Computed values

Within r2SCAN+rVV10//rev-vdW-DF2, the loss of one F atom from adsorbed RuF5 to the Ru(0001) surface, leaving RuF4* and F*, at a C2H5 precoverage of 4.9 per nm² (lateral cell area: 1.02 nm²) (remark: the same calculation in rev-vdW-DF2 missed its lab check on clean surfaces' barriers; the layer has a lower arrangement that the search missed; the search may have missed a lower arrangement of the layer; further bonds break past the saddle) is found to have an ETS(covered) − ETS(clean), both relative to the gas phase of 0.06 eV.
the reaction N2H4* → NH2NH* + H* on Mo(110) precovered with 2.9 (CH3)3CN per nm² (1.75 nm² cell) was studied in rev-vdW-DF2 (remark: this method missed its lab check on clean surfaces' barriers; the clean surface's cell may differ in width), where its ETS(covered) − ETS(clean), both relative to the gas phase equals 0.52 eV.